crystal & symmetry & system & method & remark & result \\
\hline
NbP & I4_1md & freestanding 1.75 nm (112) film, 16 atomic layers, unlike faces with the top one Nb-terminated, 300 K, current along [1-10] & PBEsol on rescaled r2SCAN geometries & not checked against measurements; functionals differ widely on its moments & Sharvin conductance per unit width 3.54 G₀/nm; ballistic conductance normalised to cross-sectional area 0.158 ×10¹⁵ S/m²; ballistic conductance per area normalized to the bulk value 2.19; ratio of electrical conductivity to that of the bulk for a common constant relaxation time 1.05 \\
ScAl & Pm-3m & freestanding 0.95 nm (110) film, 4 atomic layers, 300 K, current along [001] & DFT (r2SCAN) & not checked against measurements & Sharvin conductance per unit width 5.31 G₀/nm; ballistic conductance normalised to cross-sectional area 0.432 ×10¹⁵ S/m²; ballistic conductance per area normalized to the bulk value 1.14; ratio of electrical conductivity to that of the bulk for a common constant relaxation time 0.949 \\
TiSi2 & Fddd & freestanding 1.24 nm (010) film, with a the shortest axis and c the longest, 18 atomic layers, both faces Si-terminated and cut 0.72 Å above the next Ti layer, with 4.9 O atoms/nm² adsorbed in an ordered layer on the top face, 300 K, current along [100] & PBEsol on rescaled r2SCAN geometries & not checked against measurements & width-normalized ballistic conductance at ΔE_F = -0.2 eV 8.45 G₀/nm; width-normalized ballistic conductance at ΔE_F = -0.1 eV 8.90 G₀/nm; width-normalized ballistic conductance at ΔE_F = +0.1 eV 7.80 G₀/nm; width-normalized ballistic conductance at ΔE_F = +0.2 eV 6.86 G₀/nm \\